* CuTlO2 (R-3m, No. 166), on the lattice of NaTlO2: DFT-PBE (remark: doubtful) average nearest-neighbour interatomic distance 2.376 angstrom, average distance from the Cu site to its 6 nearest neighbors 2.335 angstrom
* RuIr2NiSi8 (Cm, No. 8), on the lattice of RuCo2NiSi8: DFT-PBE average nearest-neighbour interatomic distance 2.313 angstrom, average distance from the Ir site to its 8 nearest neighbors 2.399 angstrom
* Li7BiO6 (R3, No. 146), on the lattice of Li7TaO6: DFT-PBE average nearest-neighbour interatomic distance 1.891 angstrom, average distance from the Bi site to its 6 nearest neighbors 2.115 angstrom
* CdSnPSb (R3m, No. 160), on the lattice of CdGePSb: DFT-PBEsol average nearest-neighbour interatomic distance 2.530 angstrom, average distance from the Sn site to its 4 nearest neighbors 2.595 angstrom
* NiS (Fm-3m), +4.5% uniaxial strain along [111], other dimensions held: DFT-PBE average nearest-neighbour interatomic distance 2.405 angstrom, shortest Ni nearest-neighbour distance 2.405 angstrom, distance from nickel to the furthest atom in its first coordination sphere 2.405 angstrom
* HfZr4N5 (C2/m, No. 12), +4.5% shear strain between [010] and [100]: DFT-PBE average nearest-neighbour interatomic distance 2.237 angstrom, shortest Hf nearest-neighbour distance 2.212 angstrom, distance from hafnium to the furthest atom in its first coordination sphere 2.298 angstrom
* Ba2SnTiO6 (P4mm, No. 99), +3% shear strain between [001] and [100]: DFT-r2SCAN average nearest-neighbour interatomic distance 2.137 angstrom, shortest Ti nearest-neighbour distance 1.826 angstrom, distance from titanium to the furthest atom in its first coordination sphere 1.987 angstrom
* GeZn3O4 (P4/mmm, No. 123), on the lattice of CdZn3O4: DFT-PBEsol average nearest-neighbour interatomic distance 2.095 angstrom, average distance from the Ge site to its 6 nearest neighbors 2.240 angstrom
* Ru5Pt (P-6m2, No. 187), +1.5% biaxial strain in the (0001) plane, other dimensions held: DFT-PBE average nearest-neighbour interatomic distance 2.660 angstrom, shortest Ru nearest-neighbour distance 2.624 angstrom, distance from ruthenium to the furthest atom in its first coordination sphere 2.798 angstrom
* hafnium titanate (C2/m, No. 12), +3% uniaxial strain along [010], other dimensions held: DFT-PBEsol average nearest-neighbour interatomic distance 1.976 angstrom, shortest Hf nearest-neighbour distance 2.054 angstrom, distance from hafnium to the furthest atom in its first coordination sphere 2.147 angstrom
* WMo2Al (Ama2, No. 40), +2.4% uniaxial strain along [001], other dimensions held: DFT-r2SCAN average nearest-neighbour interatomic distance 2.563 angstrom, shortest Al nearest-neighbour distance 2.766 angstrom, distance from aluminum to the furthest atom in its first coordination sphere 2.838 angstrom
* CdZnO2 (P3m1, No. 156), +1.5% uniaxial strain along [0001], other dimensions held: DFT-PBEsol average nearest-neighbour interatomic distance 2.059 angstrom, shortest Zn nearest-neighbour distance 1.952 angstrom, distance from zinc to the furthest atom in its first coordination sphere 2.043 angstrom
* FeCoB2 (Pmn21, No. 31), +1.5% biaxial strain in the (001) plane, other dimensions held: DFT-PBE average nearest-neighbour interatomic distance 1.971 angstrom, shortest B nearest-neighbour distance 1.825 angstrom, distance from boron to the furthest atom in its first coordination sphere 1.825 angstrom
* PbSi9 (I-4, No. 82), +1.8% shear strain between [110] and [001]: DFT-r2SCAN average nearest-neighbour interatomic distance 2.379 angstrom, shortest Pb nearest-neighbour distance 2.620 angstrom, distance from lead to the furthest atom in its first coordination sphere 2.637 angstrom
* Ta3NbNi8 (P3m1, No. 156), +4.5% shear strain between [0001] and [1-100]: DFT-r2SCAN average nearest-neighbour interatomic distance 2.463 angstrom, shortest Ni nearest-neighbour distance 2.349 angstrom, distance from nickel to the furthest atom in its first coordination sphere 2.408 angstrom
* GeGaSbTe4, two-dimensional (2D) nanosheet, +3.6% biaxial strain in its plane: DFT-PBE average nearest-neighbour interatomic distance 2.954 angstrom, vertical height h between the lowest and highest atoms 10.16 angstrom, shortest Ga nearest-neighbour distance 2.816 angstrom, distance from gallium to the furthest atom in its first coordination sphere 3.166 angstrom